monolayer GaSe-type InS on a polar monolayer of α-In2Se3-type In2S3 (1×1 on 1×1 cells, the polar layer strained to fit, as the polar layer's dipole switches from away from GaSe-type InS to toward it) was studied in rev-vdW-DF2 with spin-orbit coupling (remark: not checked against measurements), where its change in the mean electrostatic potential at GaSe-type InS's atoms relative to the polar layer's equals 1.323 V.